With DFT (PBE), we obtain for SiGe3O8 (#143) (remark: doubtful: the cell and its end members may not have kept one structure) an energy of mixing from SiO2 and GeO2 in the P6322 structure of 7.237 meV/atom.